crystal & space group & case & theory & remark & highest zone-center phonon frequency [cm-1] \\
\hline
Cd1 Pb3 S4 & #12 & - & r²SCAN & without LO-TO splitting & 251 \\
B1 Cs1 N2 Na2 & #139 & - & GGA-PBEsol & without LO-TO splitting & 1638 \\
CdTiBr6 & R-3 & - & BEEF-vdW & without LO-TO splitting & 209 \\
C1 Nb2 Zn1 & #194 & (10-10)-plane biaxial strain: +2%, cell clamped out of plane & r²SCAN & without LO-TO splitting & 637 \\
chalcopyrite BeSiN2 & I-42d & at 10 GPa & GGA-PBEsol & without LO-TO splitting & 918 \\
Au1 V1 & #51 & in the unit cell of VPt & GGA-PBEsol & without LO-TO splitting & 296 \\
C1 Ge7 & #38 & - & LDA & without LO-TO splitting & 541 \\
Hf1 O1 Zr1 & #156 & - & GGA-PBEsol & without LO-TO splitting & 414 \\
Li2SnF6 & P-31m & - & r²SCAN & without LO-TO splitting & 572 \\
MgBi2Te4 & R-3m & - & r²SCAN+D3(BJ) & without LO-TO splitting & 216 \\
Mo1 Ni1 Pt1 W1 & #47 & - & GGA-PBEsol & without LO-TO splitting & 218 \\
ordered BaZr$_{0.5}$Ti$_{0.5}$Se$_3$ & #225 & - & BLYP & without LO-TO splitting & 243 \\